{"compound": "TiRbF₄", "space_group": "P4/mmm", "system": "kelvin: 600", "method": "PBEsol+DMFT on the frontier bands at 600 K, paramagnetic", "paramagnetic DMFT energy gap in a low-energy model of the frontier bands [eV]": 6.8, "long-lived local moment along one axis from paramagnetic DMFT on the frontier bands [μ_B]": 1, "instantaneous local magnetic moment along one axis from DMFT on the frontier bands [μ_B]": 1}